First-principles data

According to r2SCAN with semicore states, an O atom (bonded to 1 In, 1 Ga and 1 Zn at 1.82 to 2.10 Å) (the higher in coupling of 2 such) in InGaZnO4 in a low-density amorphous state at 4.75 g/cm³ (sample 8, generated by quenching, no defect introduced) (remark: such values missed their lab check; a learned potential made the glass) has a NQCC C_Q for ¹⁷O of 5.86 MHz.